Calculated properties

RuH(PF2)(PF3)/Ru(0001) | r2SCAN+rVV10//rev-vdW-DF2 (remark: the same calculation in rev-vdW-DF2 missed its lab check) | energy of formation from Ru(s), HF(g), PH3(g) and H2(g): -5.78 eV
nitrogen-on-oxygen substitutional defect in amorphous indium-gallium-zinc oxide (In:Ga:Zn molar ratio of 2:2:1), O site, d(O–Ga) = 1.83, 1.87 Å and d(O–In) = 2.19 Å in the pristine structure, EF = E_CBM, chemical potentials from ½N2 and ½O2 | r²SCAN (remark: a learned potential made the glass; not checked against measurements, and a related check on crystals missed; a single hole may be bound too weakly; one site in one model) | charged-state formation energy (q = 0): 4.97 eV
single O vacancy in the near-interface region of an amorphous Al2O3/(-201)-oriented β-Ga2O3 structure, 5.4 Å into the amorphous Al2O3 from interface 2, at a site bonded to 3 Al, Fermi level at the VBM of β-Ga2O3, against O2 molecules | HSE06 (remark: one site in one model; not converged with the cell's size; not checked against measurements) | ΔHf (q = +1): 2.10 eV
Hf(NH2)Cl2* on Hf/N-terminated HfN(100) | optB88-vdW//rev-vdW-DF2 (remark: the same calculation in rev-vdW-DF2 missed its lab check) | energy of formation from Hf(s), HCl(g), NH3(g) and H2(g): -6.18 eV
interstitial fluorine in amorphous InGaZnO4, site of a twofold-coordinated fluoride anion at charge -1, F–Ga and F–Zn distances of 1.92 and 2.12 Å respectively, Fermi energy at the conduction band edge, with respect to ½F2 | HSE06 (remark: a learned potential made the glass; not checked against measurements; one site in one model) | charged-state formation energy (q = -1): -3.14 eV
CH2CHC adsorbed on Ir(111) | rev-vdW-DF2 (remark: this method missed its lab check) | ΔE_form (ref. CH4(g) and H2(g)): 2.30 eV
CCHC adsorbed on O-precovered Rh(211) with 19.7 O atoms per nm², 1.07 nm² surface supercell | RPBE//rev-vdW-DF2 (remark: the same calculation in rev-vdW-DF2 missed its lab check on clean surfaces; the surface itself rearranges; the layer rearranges into a higher form than its reference, and a lower one may exist; may include a further rebuilding of the surface) | ΔE_form (ref. CH4(g) and H2(g)): 6.99 eV | shift in adsorption energy vs. the clean surface (positive if weaker): 2.54 eV
NCCN/Mo(110) | optB88-vdW//rev-vdW-DF2 (remark: the same calculation in rev-vdW-DF2 missed its lab check) | ΔE_form with NH3, CH4 and H2 gases as the energy reference: 1.96 eV